Simulation summary

We ran PBEsol on a (100)-oriented CaNiRuGe$_2$ surface in I$\bar{4}$m2 (4.0 Å slab) and found that its work function is 4.31 eV.

When Cu$_4$CrFeSn$_2$S$_8$ in I$\bar{4}$m2 is calculated with N12 (remark: doubtful: it includes the strain energy of another functional's geometry), the energy of mixing from Cu2FeSnS4 and Cu2CrSnS4 in the P-42m structure is -3.339 meV/atom.

We ran r2SCAN on PdRhNi$_2$AsP in P4mm and found that its bulk modulus is 191 GPa.

When a two-dimensional crystal of MnPt$_2$Se$_6$ in C2/m (2-layer) is calculated with r²SCAN+rVV10, the mean distance to the nearest neighbour is 2.493 Å, the height between the outermost atoms is 8.637 Å and the mean spacing of the layers is 5.882 Å.

We ran r2SCAN on a neutral B interstitial in Ti$_3$ZnN in Pm$\bar{3}$m (35-atom host supercell, chemical potentials taken from the elemental phases) and found that its formation energy is 0.29 eV.

We ran r2SCAN on a neutral Rb interstitial in Rb2ZnGe in Cmcm (32-atom cell) and found that its largest shift of a host atom is 1.547 Å.

We ran OFR2 on P on the C site (site 2 of 2) in Zr$_8$C$_3$N$_2$ in C2/m (1/6 substitution) (remark: doubtful: it includes the strain energy of another functional's geometry) and found that its substitution energy is 0.80 eV.

When MnFe$_3$Sn$_2$F$_{12}$ in C2 is calculated with PBEsol (remark: doubtful: the gap is so narrow that the bands may be crossed or inverted), the calculated band gap is 0.14 eV.

When a (11$\bar{2}$0)-oriented Sr$_2$AuAl surface in R3m (9.0 Å slab) is calculated with MS0, the calculated band gap is 0.00 eV.

We ran vdW-DF3-opt2 on Ga substituting for Al in Zr5Cu2Al in C2/m (1 in 4) (remark: doubtful: it includes the strain energy of another functional's geometry) and found that its substitution energy is -0.13 eV.

We ran HSE06 on a neutral vacant O site (site 2 of 3) in a sheet of CuGeO$_3$ (30-atom host supercell) (remark: not the ground state; doubtful) and found that its ionization energy is 7.10 eV.

We ran r²SCAN+rVV10 on W on the Mo site (site 1 of 3) in Mo$_3$VS$_3$Te$_5$ in P1 (1/6 substitution) and found that its lattice constant a is 3.401 Å, its lattice constant b is 5.901 Å, its lattice constant c is 13.85 Å, its mean distance from the doped site to its 6 nearest neighbours is 2.574 Å and its change in volume per atom is 0.076 %.

We ran vdW-DF2 on Sb on the Nb site in WC-type NbN in P$\bar{6}$m2 (1/18 substitution) and found that its substitution energy is 5.66 eV.

When Cl on the S site in MoCS in Cmc2$_1$ (1/12 substitution) is calculated with PBEsol, the substitution energy is 2.31 eV.

We ran rVV10 on TaPdTe$_2$ in P2$_1$/c and found that its calculated band gap is 0.00 eV.

We ran r2SCAN on SmBi$_2$O$_4$Cl in P4/mmm and found that its density of states within about 0.4 eV of the Fermi level is 0.251 states/eV per atom, its spin polarisation near the Fermi level is 99.76 % and its largest spin moment on one atom is 4.958 μB.